Calculated properties

Crystal; Case; Functional; Remark; Result
Sb in place of one Nb atom 4.1 Å below the Si-terminated NbSi2(10-12) surface; -; RPBE on rescaled rev-vdW-DF2 geometries; "the same calculation in rev-vdW-DF2 missed its lab check on pure metals; metastable, as a structure with a displaced host atom lies lower"; substitution energy (Sb taken from gaseous SbH3 minus 3/2 H2, Nb returned to solid Nb) 3.98 eV
phosphorus incorporated at one Si lattice site 5.3 Å beneath the ZrSi₂(021) surface (Si-terminated); axes c < a < b; rev-vdW-DF2; this method missed its lab check on pure metals; substitution energy (P taken from gaseous PH3 minus 3/2 H2, Si returned to solid Si) -0.62 eV